{"compound": "O on the Ru(0001) surface under +2% strain following a 30 L O2 exposure at 400 K", "method": "kinetic Monte Carlo on the mean of r2SCAN and BEEF-vdW", "surface coverage of O atoms [ML]": 0.67}
{"compound": "O/Al(111) after exposure to 10 L of O2 at 450 K", "method": "the mean of r2SCAN and BEEF-vdW", "remark": "a bulk oxide is more stable", "differential adsorption energy ΔE_diff of the last O adatoms [eV]": -4.86, "mean E_ad of atomic oxygen [eV]": -4.83}
{"compound": "Σ11(113) GB in Co with substitutional S at the compressed site", "method": "r2SCAN", "average segregation energy per defect [eV]": -0.35, "excess volume per unit area [Å]": 1.30}
{"compound": "O/Mo(110) after exposure to 29.4 L of O2 at 400 K", "method": "kinetic Monte Carlo on the mean of r2SCAN and BEEF-vdW", "surface coverage of O atoms [ML]": 0.78}